{"compound": "trigonal SrLaAg2Si2", "space_group": "P-3m1", "method": "SevenNet-l3i5 (machine-learned potential)", "enthalpy of formation [eV/atom]": -0.45}
{"compound": "Sn6SiC", "space_group": "P3m1", "method": "MS0", "enthalpy of formation [eV/atom]": 0.53}
{"compound": "trigonal Mg2In2Se5", "space_group": "P-3m1", "method": "rev-vdW-DF2", "enthalpy of formation [eV/atom]": -0.85}
{"compound": "monoclinic SrNa2SiS3Se", "space_group": "Cm", "method": "DFT-PBEsol", "enthalpy of formation [eV/atom]": -1.28}
{"compound": "GaAl4PAs4", "space_group": "Imm2", "method": "PET-MAD-S 1.6 (machine-learned potential)", "enthalpy of formation [eV/atom]": -0.60}
{"compound": "monoclinic LaPbS2Cl", "space_group": "P2_1/m", "method": "SevenNet-0+D3(BJ) (machine-learned potential)", "enthalpy of formation [eV/atom]": -1.63}
{"compound": "W3N2", "space_group": "R-3c", "method": "MACE-MPA-0 (machine-learned potential)", "remark": "doubtful: it relaxed to a cell whose proportions differ from the given one's by over 8%", "enthalpy of formation [eV/atom]": -0.16}
{"compound": "Sc3Zn2Cd", "space_group": "P4/mmm", "method": "DFT (LDA)", "remark": "doubtful: it includes the strain energy of another functional's geometry", "enthalpy of formation [eV/atom]": -0.36}
{"compound": "MgAl2SnO6", "space_group": "P-3m1", "method": "DFT (LDA)", "remark": "doubtful: it includes the strain energy of another functional's geometry", "enthalpy of formation [eV/atom]": -2.72}
{"compound": "rhombohedral NaKH2", "space_group": "R3m", "method": "SevenNet-0 (machine-learned potential)", "enthalpy of formation [eV/atom]": -0.15}
{"compound": "Ti2AlCu", "space_group": "P4/mmm", "method": "hybrid DFT (HSE06)", "remark": "doubtful: a missing or small moment may come from starting with too little spin, or none", "enthalpy of formation [eV/atom]": -0.19}
{"compound": "rhombohedral Au2Cd3", "space_group": "R-3m", "method": "r2SCAN+rVV10", "enthalpy of formation [eV/atom]": -0.09}